DFT results

## rhombohedral Ge₂OS in R-3
DFT-HSE06 results
volume: 23.8 Å³/atom

## trigonal MoBi₁₅As₈S₁₂ in P3m1
r2SCAN+rVV10 results
volume: 26.0 Å³/atom

## rhombohedral NiCa in R-3m
DFT-r2SCAN results
volume: 24.7 Å³/atom

## triclinic Al₄Zn₄Mg₃Cu₆Se₁₆ in P1
DFT-r2SCAN results
volume: 22.3 Å³/atom